DFT-PBEsol predicts that PdCo6 in C2/m, #12 has a lattice parameter along the a axis of 7.908 angstrom, a length of lattice vector b of 3.535 angstrom, a c-axis lattice parameter of 5.591 angstrom, a density of 9.871 g/cc, a nearest-neighbor distance averaged over all atoms of 2.415 angstrom and an interaxial angle β in the conventional cell of 98.00 deg.
DFT-PBE gives CoMgO2 in Pmn21, #31 (remark: not the ground state; doubtful) an electron effective mass of 0.27 m_0.
DFT-PBEsol gives CdZn7S6Te2 in P3m1 (+0.5% biaxial strain in the (11-20) plane) a strain component in the direction normal to (11-20) of -0.410 %.
MACE-MPA-0+D3(BJ) (machine-learned potential) gives HgCd4Se5 in Cm, #8 a V/N of 29 Å^3/atom.
PET-OMat-S (machine-learned potential) gives TeMoO6 in P4/mmm, #123 (at 7.5 GPa) a V/N of 13 Å^3/atom.
DFT-r2SCAN predicts that LaSO in Cmce, #64 has a longest La–X distance (X = first-shell neighbor) of 2.430 angstrom.
DFT-r2SCAN predicts that MnKCsF6 in Cmcm, #63 has a highest spin magnetic moment among all atomic sites of 2.820 μ_B.
PET-OMat-S (machine-learned potential) predicts that GeSiS2Se2 in C2, #5 (remark: doubtful: it relaxed to a cell whose proportions differ from the given one's by over 8%) has an E_f of -0.4 eV atom⁻¹.
DFT-HSE06 predicts that HfMg2GeO6 in R3, #146 has a calculated minimum direct band gap of 5.558 eV.
PET-MAD-S 1.6+D3(BJ) (machine-learned potential) predicts that SnHfCl8 in P2, #3 (-4.5% uniaxial strain along [100], other dimensions held) has an energy difference ΔE with respect to the unstrained lattice of 8.141 meV/atom and a uniaxial stress (tension positive) of -2.283 GPa.
DFT-PBE predicts that Ga3B2As4Sb in R3m, #160 (+1% biaxial strain in the (0001) plane) has a V/N of 21 Å^3/atom.
PET-OMat-S (machine-learned potential) gives NbTaC2 in Cm, #8 (remark: without LO-TO splitting) a highest Γ-point phonon frequency of 649 1/cm.
SevenNet-0 (machine-learned potential) predicts that ZnCd2MgS4 in Pmmm, #47 has a lowest zone-center optical phonon frequency (negative if imaginary) of -92.22 1/cm.
r²SCAN+rVV10 gives Zr8C3N5 in Cm, #8 a V/N of 12 Å^3/atom.
PET-OMAD-S (machine-learned potential) predicts that Mo3TiC4 in C2/m, #12 (+1% biaxial strain in the (001) plane) has a V/N of 10 Å^3/atom.
DFT-PBE predicts that Gd3AlC in Pm-3m (+1% biaxial strain in the (001) plane) has a calculated bandgap of 0.0 eV.
DFT-PBEsol predicts that a 2D form of Ge2SSe (+4% uniaxial strain along a shortest lattice vector) has a calculated minimum direct band gap of 1.027 eV.
DFT-PBE gives Ge3SiO8 in C2/m, #12 (+2% uniaxial strain along [001]) an orientationally averaged effective hole mass (harmonic average) of 1.429 m_0, an energy difference ΔE with respect to the unstrained lattice of 2.166 meV/atom and a uniaxial stress (tension positive) of 4.029 GPa.
rev-vdW-DF2 gives a 2D form of PbO (+2% uniaxial strain along a shortest lattice vector, other dimensions held) an E_vac − E_VBM of 4.8 eV.
DFT-r2SCAN predicts that GeSc2Se2Te2 in I-4m2, #119 (+2.25% uniaxial strain along [100]) has an orientationally averaged effective hole mass (harmonic average) of 0.436 m_0, an energy difference ΔE with respect to the unstrained lattice of 4.757 meV/atom and a uniaxial stress (tension positive) of 2.514 GPa.
DFT-PBEsol predicts that TiBi2HgO6 in P4mm, #99 has a calculated minimum direct band gap of 2.025 eV.
DFT-PBE predicts that PtAgCu2 in R-3m (+1.6% uniaxial strain along [0001], other dimensions held) has a calculated bandgap of 0.0 eV.
DFT-PBE gives B2 RuZr in Pm-3m (remark: without LO-TO splitting) a highest Γ-point phonon frequency of 181 1/cm.
rev-vdW-DF2 predicts that MoWSe2Te2 in P3m1, #156 (+0.75% uniaxial strain along [11-20]) has a mean ε_trans of -0.146 %.